Simulation summary

Mg2Ga2Se5 (P-3m1, #164); r2SCAN+rVV10; ρ 4.64 g/cc; ΔE vs. competing phases 8 meV per atom; cohesive energy per atom 3.62 eV atom⁻¹
CrAlGe (F222, #22); r²SCAN; ρ 5.79 g/cc; ΔE vs. competing phases 152 meV per atom; cohesive energy per atom 3.65 eV atom⁻¹; D(E_F) 0.38 per eV per atom
defect chalcopyrite manganese thiogallate; r²SCAN; ρ 3.50 g/cc; ΔE vs. competing phases -17 meV per atom; cohesive energy per atom 3.88 eV atom⁻¹ [experimental value: MnGa2S4 (α, C2/c): density = 3.6 g/cm³ (X-ray density)]
SmMn2Ge2 (I4/mmm, #139); r²SCAN; ρ 7.24 g/cc; ΔE vs. competing phases -108 meV per atom; D(E_F) 0.47 per eV per atom
Cu2Sn (P6_3/mmc, #194); r²SCAN; ρ 8.70 g/cc; cohesive energy per atom 3.47 eV atom⁻¹; D(E_F) 0.282 per eV per atom
Sr2ZnN2 (I4/mmm, #139); r2SCAN+rVV10; ρ 4.76 g/cc; ΔE vs. competing phases -146 meV per atom; cohesive energy per atom 3.80 eV atom⁻¹
cerium monoxide (CeO) (Fm-3m, #225), spin polarization neglected; r²SCAN; ρ 8.46 g/cc; cohesive energy per atom 6.47 eV atom⁻¹; D(E_F) 0.935 per eV per atom [experimental value: CeO (Fm-3m): density = 7.9 g/cm³]
Zn2In2O5 (R3m); r²SCAN; ρ 6.30 g/cc; ΔE vs. competing phases 94 meV per atom; cohesive energy per atom 4.10 eV atom⁻¹
AgMgPO4 (Cmcm, #63); r²SCAN; ρ 4.80 g/cc; ΔE vs. competing phases 55 meV per atom; cohesive energy per atom 4.95 eV atom⁻¹
Rb6Au2Se (R-3m, #166); r2SCAN+rVV10; ρ 3.86 g/cc; ΔE vs. competing phases 86 meV per atom; cohesive energy per atom 2.16 eV atom⁻¹; D(E_F) 0.37 per eV per atom
Zr5AgBi3 (P63/mcm); r²SCAN; ρ 9.73 g/cc; ΔE vs. competing phases -38 meV per atom; cohesive energy per atom 4.66 eV atom⁻¹; D(E_F) 0.46 per eV per atom
YFe4Si2 (Pnnm, #58), spin polarization neglected; r²SCAN; ρ 6.75 g/cc; cohesive energy per atom 4.68 eV atom⁻¹; D(E_F) 1.436 per eV per atom
Sc2MgH2 (I4/mmm, #139); r²SCAN; ρ 2.64 g/cc; ΔE vs. competing phases -10 meV per atom; cohesive energy per atom 3.36 eV atom⁻¹; D(E_F) 0.33 per eV per atom
BaPt3Si (P4mm); r²SCAN; ρ 12.63 g/cc; ΔE vs. competing phases 21 meV per atom; cohesive energy per atom 5.65 eV atom⁻¹; D(E_F) 0.19 per eV per atom
strontium yttrium tantalate (Sr2YTaO6) (I4/m, #87); r²SCAN; ρ 6.36 g/cc; ΔE vs. competing phases 16 meV per atom; cohesive energy per atom 6.73 eV atom⁻¹
Ni4ZnAl3 (Pmmm, #47); r²SCAN; ρ 6.76 g/cc; ΔE vs. competing phases 4 meV per atom; cohesive energy per atom 4.43 eV atom⁻¹; D(E_F) 0.44 per eV per atom
V3Se4 (C2/m, #12); r2SCAN+rVV10; ρ 5.83 g/cc; ΔE vs. competing phases -34 meV per atom; cohesive energy per atom 4.71 eV atom⁻¹; D(E_F) 0.10 per eV per atom
Sr2CuGaO3S (P4/nmm, #129); r²SCAN; ρ 5.50 g/cc; ΔE vs. competing phases 15 meV per atom; cohesive energy per atom 4.94 eV atom⁻¹
Dy3FeSi2 (Pnma, #62); r²SCAN; ρ 7.57 g/cc; ΔE vs. competing phases 63 meV per atom; D(E_F) 0.65 per eV per atom
Hf2NiGa3 (Cm, #8); r²SCAN; ρ 10.73 g/cc; ΔE vs. competing phases 27 meV per atom; cohesive energy per atom 4.88 eV atom⁻¹; D(E_F) 0.40 per eV per atom
layered perovskite strontium orthotitanate; r²SCAN; ρ 5.01 g/cc; ΔE vs. competing phases -11 meV per atom; cohesive energy per atom 6.14 eV atom⁻¹ [experimental value: density = 4.7 g/cm³]
MnRh4Sn6 (I-42m, #121); r²SCAN; ρ 8.63 g/cc; ΔE vs. competing phases 64 meV per atom; cohesive energy per atom 4.43 eV atom⁻¹; D(E_F) 0.26 per eV per atom
Se2I2 (Aea2); r2SCAN+rVV10; ρ 4.95 g/cc; ΔE vs. competing phases 9 meV per atom; cohesive energy per atom 2.05 eV atom⁻¹
Mg2NF (I4_1/amd, #141); r²SCAN; ρ 3.10 g/cc; ΔE vs. competing phases 4 meV per atom; cohesive energy per atom 4.29 eV atom⁻¹ [experimental value: density = 3.07 g/cm³ (tetragonal, X-ray density, powder X-ray diffraction)]